DFT results

Ni2Te3O8 (C2/c) was studied in r2SCAN+U shifted to the HSE06 gap, where its optical absorption edge at 1 μm⁻¹ (direct transitions only) equals 4.53 eV, its calculated energy difference ΔE (absorption onset minus band gap) equals 0.16 eV, its optical absorption edge at 10 μm⁻¹ (direct transitions only) equals 4.68 eV, its linear absorption coefficient (direct transitions, 589 nm) equals 0.00 per μm and its ideal PCE at 0.5 μm absorber thickness (direct transitions only) equals 0.0 %.

Within r²SCAN, Ni6Cu5Ga (Immm) is found to have a number of electrons in occupied 4p states per Ga atom of 2.7 and a DOS-weighted average of E − EF over occupied Ga 4p states of -4.25 eV.

Sc2Ti2O7 (C2/m) was studied in r²SCAN, where its elastic modulus c44 equals 43.1 GPa, its elastic modulus c55 equals 61.5 GPa, its elastic modulus c66 equals 54.9 GPa, its elastic modulus c15 equals -5.0 GPa, its elastic modulus c25 equals 26.9 GPa and its elastic modulus c35 equals -2.2 GPa.

Li2PbPdCl8 (P-1) was studied in r2SCAN+rVV10, where its electron band mass equals 1.10 m_e.

Within r2SCAN+rVV10, Nb4P2S21 (C2) is found to have a mh* (DOS) of 4.9 m_e, a Nv at room temperature of 2.8e+20 per cm³ and a VB1–VB2 splitting of 0.01 eV.

CaCrCuAs2 (I-4m2) was studied in r²SCAN, where its G-modulus equals 14.5 GPa, its Young's modulus (Y) equals 40.5 GPa, its Poisson coefficient equals 0.39, its density ρ equals 5.31 g cm⁻³, its hydrostatic bulk modulus equals 61.7 GPa and its elastic anisotropy (universal index) equals 4.6.

titanium monotelluride (P6_3/mmc) was studied in r²SCAN, where its electronic DOS at the Fermi energy equals 0.48 per eV per atom.

KB3SeO7 (P2_1/c) was studied in r²SCAN, where its electron density-of-states effective mass equals 9.4 m_e, its effective DOS Nc (T = 300 K) equals 7.3e+20 per cm³, its energy difference between the first and second conduction bands equals 0.00 eV, its hole effective mass equals 9.2 m_e, its mh* (DOS) equals 11 m_e and its Nv at room temperature equals 8.6e+20 per cm³.